DFT results

K3Ag3As2 (space group R-3m, #166); SCAN; computed direct gap Eg,dir 1.349 eV